[transition-state theory with Eckart tunneling on ωB97M-V//ωB97X-D3(BJ)] Ru(CH₂CHCH₂)₂(cod)(g) + Si₂H₆(g) → RuH(CH₂CHCH₂)(cod)(g) + CH₂CHCH₂SiH₂SiH₃(g), cod: 1,5-cyclooctadiene (remark: not checked against measurements): log10 of the reaction probability per collision (100 °C, high-pressure limit) = -20.4, log10 of the reaction probability per collision (200 °C, high-pressure limit) = -17.2, log10 of the reaction probability per collision (300 °C, high-pressure limit) = -15.1, log10 of the reaction probability per collision (400 °C, high-pressure limit) = -13.6
[transition-state theory with Eckart tunneling on ωB97M-V//ωB97X-D3(BJ)] reaction of GeCl(NH₂)₃ with NH₃ to form Ge(NH₂)₄ and HCl in the gas phase (remark: this method missed its lab check on rates): log10 of the reaction probability per collision (100 °C, high-pressure limit) = -10.1, log10 of the reaction probability per collision (200 °C, high-pressure limit) = -8.3, log10 of the reaction probability per collision (300 °C, high-pressure limit) = -7.5, log10 of the reaction probability per collision (400 °C, high-pressure limit) = -7.0
[transition-state theory with Eckart tunneling on ωB97M-V//ωB97X-D3(BJ)] the gas-phase protolysis Ti(NH2)I3 + NH3 → Ti(NH2)2I2 + HI (remark: this method missed its lab check on rates): log10 of the reaction probability per collision (100 °C, high-pressure limit) = -11.6, log10 of the reaction probability per collision (200 °C, high-pressure limit) = -10.1, log10 of the reaction probability per collision (300 °C, high-pressure limit) = -9.1, log10 of the reaction probability per collision (400 °C, high-pressure limit) = -8.4
[transition-state theory with Eckart tunneling on ωB97M-V//ωB97X-D3(BJ)] gas-phase protolysis of dicarbonyl(cyclopentadienyl)rhodium(I) with CH₃SH to Rh(CH₃S)(CO)₂ + CpH (remark: this method missed its lab check on rates; part of the path wasn't followed, so the barrier may be higher): log10 of the reaction probability per collision (100 °C, high-pressure limit) = -16.8, log10 of the reaction probability per collision (200 °C, high-pressure limit) = -14.5, log10 of the reaction probability per collision (300 °C, high-pressure limit) = -12.9, log10 of the reaction probability per collision (400 °C, high-pressure limit) = -11.8
[transition-state theory with Eckart tunneling on ωB97M-V//ωB97X-D3(BJ)] protolysis reaction ReF₆(g) + (CH₃)₃CNH₂(g) → Re((CH₃)₃CNH)F₅(g) + HF(g) (remark: this method missed its lab check on rates; strong spin-orbit coupling is left out): log10 of the reaction probability per collision (100 °C, high-pressure limit) = -13.0, log10 of the reaction probability per collision (200 °C, high-pressure limit) = -11.6, log10 of the reaction probability per collision (300 °C, high-pressure limit) = -10.7, log10 of the reaction probability per collision (400 °C, high-pressure limit) = -10.0
[transition-state theory with Eckart tunneling on ωB97M-V//ωB97X-D3(BJ)] gas-phase ligand exchange Ta(N(CH3)2)5 + AlH(CH3)2 → TaH(N(CH3)2)4 + Al(N(CH3)2)(CH3)2 (remark: not checked against measurements; in ωB97M-V at 300 °C it's limited by collisions, so only an upper bound; overstated, as the saddle lies below the reactants): log10 of the reaction probability per collision (100 °C, high-pressure limit) = 0.0, log10 of the reaction probability per collision (200 °C, high-pressure limit) = 0.0, log10 of the reaction probability per collision (300 °C, high-pressure limit) = 0.0, log10 of the reaction probability per collision (400 °C, high-pressure limit) = 0.0
[transition-state theory with Eckart tunneling on ωB97M-V//ωB97X-D3(BJ)] gas-phase ligand exchange SiH(N(CH3)2)3 + Zn(C2H5)2 → SiH(CH2CH3)(N(CH3)2)2 + Zn(N(CH3)2)(C2H5) (remark: not checked against measurements): log10 of the reaction probability per collision (100 °C, high-pressure limit) = -20.1, log10 of the reaction probability per collision (200 °C, high-pressure limit) = -17.6, log10 of the reaction probability per collision (300 °C, high-pressure limit) = -15.8, log10 of the reaction probability per collision (400 °C, high-pressure limit) = -14.6
[transition-state theory with Eckart tunneling on ωB97M-V//ωB97X-D3(BJ)] vapor-phase ligand metathesis of In(CH₃)₃ with GeH₄ giving InH(CH₃)₂ and GeH₃CH₃ (remark: not checked against measurements): log10 of the reaction probability per collision (100 °C, high-pressure limit) = -25.1, log10 of the reaction probability per collision (200 °C, high-pressure limit) = -20.8, log10 of the reaction probability per collision (300 °C, high-pressure limit) = -17.9, log10 of the reaction probability per collision (400 °C, high-pressure limit) = -15.8
[transition-state theory with Eckart tunneling on ωB97M-V//ωB97X-D3(BJ)] gas-phase protolysis Cu(P(CH3)3)Cp + N2H4 → Cu(P(CH3)3)(NH2NH) + CpH (remark: this method missed its lab check on rates): log10 of the reaction probability per collision (100 °C, high-pressure limit) = -19.3, log10 of the reaction probability per collision (200 °C, high-pressure limit) = -16.4, log10 of the reaction probability per collision (300 °C, high-pressure limit) = -14.5, log10 of the reaction probability per collision (400 °C, high-pressure limit) = -13.1
[transition-state theory with Eckart tunneling on ωB97M-V//ωB97X-D3(BJ)] the gas-phase abstraction Si(CH3)3(N(CH3)2) + NH2 → Si(CH3)3(N(CH2)(CH3)) + NH3: log10 of the reaction probability per collision (100 °C, high-pressure limit) = -5.7, log10 of the reaction probability per collision (200 °C, high-pressure limit) = -5.4, log10 of the reaction probability per collision (300 °C, high-pressure limit) = -5.2, log10 of the reaction probability per collision (400 °C, high-pressure limit) = -5.1
[transition-state theory with Eckart tunneling on ωB97M-V//ωB97X-D3(BJ)] gas-phase abstraction Si(CH3)3(N(CH3)2) + O → Si(CH2)(CH3)2(N(CH3)2) + OH: log10 of the reaction probability per collision (100 °C, high-pressure limit) = -4.9, log10 of the reaction probability per collision (200 °C, high-pressure limit) = -4.6, log10 of the reaction probability per collision (300 °C, high-pressure limit) = -4.4, log10 of the reaction probability per collision (400 °C, high-pressure limit) = -4.2
[transition-state theory with Eckart tunneling on ωB97M-V//ωB97X-D3(BJ)] vapor-phase ligand metathesis of MoBr₄ with SiH₂I₂ giving MoBr₃I and SiH₂BrI (remark: not checked against measurements): log10 of the reaction probability per collision (100 °C, high-pressure limit) = -15.6, log10 of the reaction probability per collision (200 °C, high-pressure limit) = -13.4, log10 of the reaction probability per collision (300 °C, high-pressure limit) = -12.0, log10 of the reaction probability per collision (400 °C, high-pressure limit) = -11.0
[transition-state theory with Eckart tunneling on ωB97M-V//ωB97X-D3(BJ)] the gas-phase protolysis MnCp2 + CH3SH → Mn(CH3S)Cp + CpH (remark: this method missed its lab check on rates; a ground state's spin is unsure): log10 of the reaction probability per collision (100 °C, high-pressure limit) = -9.2, log10 of the reaction probability per collision (200 °C, high-pressure limit) = -8.3, log10 of the reaction probability per collision (300 °C, high-pressure limit) = -7.7, log10 of the reaction probability per collision (400 °C, high-pressure limit) = -7.3
[transition-state theory with Eckart tunneling on ωB97M-V//ωB97X-D3(BJ)] gas-phase reaction between MoOCl₄ and HBr yielding the addition product Mo(OH)BrCl₄ (remark: not checked against measurements; may be far slower at low pressure): log10 of the reaction probability per collision (100 °C, high-pressure limit) = -20.1, log10 of the reaction probability per collision (200 °C, high-pressure limit) = -16.8, log10 of the reaction probability per collision (300 °C, high-pressure limit) = -14.5, log10 of the reaction probability per collision (400 °C, high-pressure limit) = -13.0
[transition-state theory with Eckart tunneling on ωB97M-V//ωB97X-D3(BJ)] reaction of CrO₂Cl₂ with N₂H₄ to form CrO₂(NH₂NH)Cl and HCl in the gas phase (remark: this method missed its lab check on rates): log10 of the reaction probability per collision (100 °C, high-pressure limit) = -8.8, log10 of the reaction probability per collision (200 °C, high-pressure limit) = -8.2, log10 of the reaction probability per collision (300 °C, high-pressure limit) = -7.8, log10 of the reaction probability per collision (400 °C, high-pressure limit) = -7.4
[transition-state theory with Eckart tunneling on ωB97M-V//ωB97X-D3(BJ)] vapor-phase exchange reaction [Al(N(CH₃)₂)3] + Si₂H₆ → [AlH(N(CH₃)₂)2] + CH₃N(CH₃)SiH₂SiH₃ (remark: not checked against measurements): log10 of the reaction probability per collision (100 °C, high-pressure limit) = -8.2, log10 of the reaction probability per collision (200 °C, high-pressure limit) = -7.7, log10 of the reaction probability per collision (300 °C, high-pressure limit) = -7.4, log10 of the reaction probability per collision (400 °C, high-pressure limit) = -7.1